## calcioaravaipaite (Ca2PbAlF9)
r²SCAN+rVV10 results
average Bader charge of Ca: 1.69 e
average Bader charge of Pb: 1.66 e
average Bader charge of Al: 2.63 e
average Bader charge of F: -0.85 e

## Cu3Au4Al in I4/mmm
DFT (r2SCAN) results
average Bader charge of Cu: 0.35 e
average Bader charge of Au: -0.75 e
average Bader charge of Al: 1.98 e

## SrPtZn2Al in #44
DFT (r2SCAN) results
average Bader charge of Sr: 1.40 e
average Bader charge of Pt: -2.10 e
average Bader charge of Zn: -0.26 e
average Bader charge of Al: 1.22 e

## Ca11Si9As16 in #1
DFT (r2SCAN) results
average Bader charge of Ca: 1.45 e
average Bader charge of Si: 0.87 e
average Bader charge of As: -1.48 e

## Sc3CuAu2 in P4/mmm
DFT (r2SCAN) results
average Bader charge of Sc: 1.60 e
average Bader charge of Cu: -1.45 e
average Bader charge of Au: -1.68 e

## C6H4N4O2Zn in #19
r²SCAN+rVV10 results
average Bader charge of Zn: 1.34 e
average Bader charge of C: 0.47 e
average Bader charge of O: -1.27 e
average Bader charge of N: -0.51 e
average Bader charge of H: 0.11 e

## Bi6TiV2O16 in #5
DFT (r2SCAN) results
average Bader charge of Bi: 1.99 e
average Bader charge of Ti: 2.37 e
average Bader charge of V: 2.24 e
average Bader charge of O: -1.17 e

## C15 SrPt2
DFT (r2SCAN) results
average Bader charge of Sr: 1.38 e
average Bader charge of Pt: -0.69 e